DFT results

1. Ba4HfO6 [R-3c]: DFT-r2SCAN root-mean-square displacement of Ba along one axis at 298 K 0.096 Å, root-mean-square displacement of Hf along one axis at 298 K 0.070 Å, root-mean-square displacement of O along one axis at 298 K 0.099 Å
2. CaZr2TeO8 [Cmmm]: DFT-r2SCAN root-mean-square displacement of tellurium atoms along a at 298 K 0.048 Å, root-mean-square displacement of tellurium atoms along b at 298 K 0.055 Å, root-mean-square displacement of tellurium along the c axis at 298 K 0.049 Å, root-mean-square displacement of oxygen atoms along a at 298 K 0.093 Å, root-mean-square displacement of oxygen atoms along b at 298 K 0.085 Å, root-mean-square displacement of oxygen along the c axis at 298 K 0.072 Å
3. Sb2OTe2 [C2/m]: HSE06 + SOC smallest eigenvalue of the σ/τ tensor at zero doping and 300 K 0.0038 ×10¹⁸ per Ω m s, smallest eigenvalue of the σ/τ tensor at zero doping and 600 K 0.26 ×10¹⁸ per Ω m s, smallest eigenvalue of the σ/τ tensor at zero doping and 900 K 1.3 ×10¹⁸ per Ω m s
4. In2Te3 [Cc]: r2SCAN+rVV10 In–Te nearest-neighbor distance 2.73 Å
5. MgAl2Si2 [P-3m1]: DFT-r2SCAN centroid of the phonon DOS 244 cm-1, θD (from mean phonon frequency) 469 K, widest gap in the phonon density of states 15 cm-1, zero-point energy 45.4 meV atom⁻¹, cv at 298 K 0.815 J/g·K
6. monoclinic MgWO4: DFT-r2SCAN root-mean-square displacement of Mg along one axis at 298 K 0.078 Å, root-mean-square displacement of W along one axis at 298 K 0.061 Å, root-mean-square displacement of O along one axis at 298 K 0.077 Å
7. Ca2P2O7 [P2_1/c], conduction electrons: r2SCAN + SOC S at carrier concentration 1e+18 cm⁻³ and T = 300 K -409 μV K⁻¹, S at carrier concentration 1e+19 cm⁻³ and T = 300 K -218 μV K⁻¹, S at carrier concentration 1e+20 cm⁻³ and T = 300 K -72 μV K⁻¹
8. AlVMoO7 [Pnma]: DFT-r2SCAN vibrational free energy F_vib at T = 50 K 81 meV atom⁻¹, vibrational free energy F_vib at T = 100 K 80 meV atom⁻¹, vibrational free energy F_vib at T = 200 K 72 meV atom⁻¹, vibrational free energy F_vib at T = 298 K 57 meV atom⁻¹, vibrational free energy F_vib at T = 600 K -21 meV atom⁻¹, vibrational free energy F_vib at T = 1000 K -178 meV atom⁻¹
9. WSe2 [P-6m2], p-type conduction: r2SCAN + SOC (remark: The undoped crystal's own electrons and holes change the coefficient by 10 μV/K or more up to 10¹⁸ per cm³ at 900 K, and the second set's often at heavier doping and lower temperature too. Those values hang on the gap, and on giving electrons and holes the same relaxation time. r2SCAN usually makes a gap too narrow. HSE06 gives these bands a gap of 1.46 eV) S at carrier concentration 1e+18 cm⁻³ and T = 600 K 623 μV K⁻¹, S at carrier concentration 1e+19 cm⁻³ and T = 600 K 425 μV K⁻¹, S at carrier concentration 1e+20 cm⁻³ and T = 600 K 235 μV K⁻¹, S at carrier concentration 1e+21 cm⁻³ and T = 600 K 74 μV K⁻¹
10. LaAsO3 [P21/m], at 300 K: DFT-r2SCAN lattice thermal conductivity κL 2.3 W m⁻¹ K⁻¹, lattice thermal conductivity κl in the absence of isotopic disorder 2.3 W m⁻¹ K⁻¹, lattice thermal conductivity including grain-boundary scattering (100 nm grains) 1.9 W m⁻¹ K⁻¹, phononic thermal diffusivity 0.96 mm²/s, constant-volume heat capacity 2.34 MJ/(m³ K), heat-capacity-weighted anharmonic phonon linewidth as a percentage of frequency 4.7
11. Sr5Bi2Te2S6 [P-3m1], at 600 kelvin: r2SCAN+rVV10 lattice thermal conductivity κL 1.3 W m⁻¹ K⁻¹, lattice thermal conductivity κl in the absence of isotopic disorder 1.3 W m⁻¹ K⁻¹, lattice thermal conductivity including grain-boundary scattering (100 nm grains) 1.1 W m⁻¹ K⁻¹, phononic thermal diffusivity 0.92 mm²/s, constant-volume heat capacity 1.42 MJ/(m³ K), heat-capacity-weighted anharmonic phonon linewidth as a percentage of frequency 3.7
12. Ba2ScInS5 [Cmc2_1], at 300 kelvin: r2SCAN+rVV10 median mean free path of heat-carrying phonons 33 nm, median vg of heat-carrying phonons 2.2 km/s, median lifetime of the phonons responsible for heat conduction 12 ps